{"formula": "NbVW2", "sg": "P4/mmm", "xc": "SevenNet-l3i5 (machine-learned potential)", "volume [Å^3/atom]": 16}
{"formula": "PdAlTe4", "sg": "C2/m", "case": "-0.8% (001) biaxial strain", "xc": "DFT (r2SCAN)", "volume [Å^3/atom]": 26}
{"formula": "Ca2AgAu", "sg": "Fm-3m", "xc": "DFT (r2SCAN)", "volume [Å^3/atom]": 24}
{"formula": "Cu2SiS3", "sg": "Imm2", "case": "-0.75% (010) biaxial strain", "xc": "MS0", "volume [Å^3/atom]": 17}